DFT results

Calculations on the etch step (*O)3SiH + H2O(g) → (*O)3Si(OH) + H2(g) (H2O replacing H) on α-cristobalite SiO2(101) with 4.9 Si-H per nm² (1.63 nm² cell) with transition-state theory on rev-vdW-DF2//r2SCAN+rVV10 (remark: r2SCAN+rVV10 missed its lab check on barriers) yield a log10(r/s⁻¹) for barrier crossing per vacant site from the gas at 1 Torr and 25 °C of -19.6, a log10(r/s⁻¹) for barrier crossing per vacant site from the gas at 1 Torr and 250 °C of -10.3, a log10(r/s⁻¹) for barrier crossing per vacant site from the gas at 1 Torr and 600 °C of -5.2, a common logarithm of the rate coefficient in s⁻¹ for crossing the barrier from the adsorbed state at 25 °C of -13.3 and a common logarithm of the rate coefficient in s⁻¹ for crossing the barrier from the adsorbed state at 250 °C of -2.9.
Calculations on the etch step H2O2(g) → H2O (near the surface, with no covalent bond to it) + O (on the site's own Si and its neighbour Si), with the surface's Si-Si (the named bond) parted (the first reaction of H2O2 near the Si-Si chain bond of (*Si)(*SiH)SiF2; once the site has reacted with 1 HF) on H-terminated Si(110) (one H per surface Si atom) (1.25 nm² cell) with transition-state theory on rev-vdW-DF2//r2SCAN+rVV10 (remark: r2SCAN+rVV10 missed its lab check on barriers; another bond may react more easily) yield a log10(r/s⁻¹) for barrier crossing per vacant site from the gas at 1 Torr and 25 °C of 2.9, a log10(r/s⁻¹) for barrier crossing per vacant site from the gas at 1 Torr and 250 °C of 2.3, a log10(r/s⁻¹) for barrier crossing per vacant site from the gas at 1 Torr and 600 °C of 2.3, a common logarithm of the rate coefficient in s⁻¹ for crossing the barrier from the adsorbed state at 25 °C of 8.5, a common logarithm of the rate coefficient in s⁻¹ for crossing the barrier from the adsorbed state at 250 °C of 9.8 and a common logarithm of the rate coefficient in s⁻¹ for crossing the barrier from the adsorbed state at 600 °C of 10.4.